Simulation summary

PET-OMat-S (machine-learned potential) gives a Hf_{Ni} center in B1 Ni2 in No. 140 (sublattice concentration 1/16) a substitution energy of -0.11 eV. r2SCAN+D3(BJ)-ATM gives Ca substituting for Mg (site 1 of 2) in MgBiO3 in R3 (1 in 8) a substitution energy of -1.15 eV. MACE-MPA-0 (machine-learned potential) predicts that an Au_{Ge} center (site 2 of 3) in wollastonite-type CaGeO3 (sublattice concentration 1/6) has a substitution energy of 6.90 eV. r2SCAN meta-GGA gives a Si_{N} center (next to 4 Sc and 2 Y) in In1 N8 Sc6 Y1 in No. 12 (sublattice concentration 1/16) a substitution energy of 7.57 eV.